Computed values

PBEsol gives P solute substituting for Mo at the screw dislocation with Burgers vector 1/2⟨111⟩ in Mo (#229) (slip vector 1/2⟨111⟩, line sense along ⟨111⟩, one defect per 8.1 Å of dislocation length) a distance from P to its nearest atom (in the bulk) of 2.69 Å and a Löwdin charge of P (in the bulk) of -0.19 e.
r²SCAN predicts that P_Ti at the unstable stacking fault along the 1/3[-12-10] slip path on (10-10) in Ti (#194) (remark: this method probably overstates the magnetism) has a distance from P to its nearest atom (on the site nearest the fault plane) of 2.553 Å and a distance from P to its nearest atom (far from the fault) of 2.77 Å.